compound, case, method, remark, quadrupole coupling C_Q of ¹⁷O [MHz]
"InGaZnO4 (amorphous, low density, 5.24 g/cm³)", "O atom (bonded to 1 In, 1 Ga and 1 Zn; 2.98 Å from the defect) at an O vacancy holding one H (charge -1; as H on metal; the missing O was bonded to 1 In, 1 Ga and 1 Zn; nearest metals In at 1.5 Å, Ga at 1.7 Å, Zn at 1.9 Å, Zn at 3.4 Å and Zn at 3.4 Å)", HSE06 on r2SCAN geometries, "such values missed their lab check; a learned potential made the glass; metals trap two of the electrons, and in HSE06 such forms are almost never as stable as charge +1", 5.46